Calculated properties

CaZn [Cmcm], neutral interstitial H (H_i), 24-atom supercell, Ca-rich conditions; LDA (remark: doubtful: it includes the strain energy of another functional's geometry); defect formation energy: -0.5 eV
In2Ga2Se3Te, neutral missing Se atom (V_Se) (site 2 of 3) in a sheet, pure-element reservoirs, 32-atom supercell; HSE06 (remark: doubtful: it includes the strain energy of another functional's geometry); defect formation energy: 2.4 eV
Fr2PdBr6 [Fm-3m], neutral Fr vacancy, 36-atom cell, from the pure elements; r²SCAN; defect formation energy: 5.5 eV
Sc5BiTe4 [Immm], neutral missing Sc atom (V_Sc) (site 3 of 3), pure-element reservoirs, 30-atom supercell; HSE06 (remark: doubtful: it includes the strain energy of another functional's geometry); defect formation energy: -0.5 eV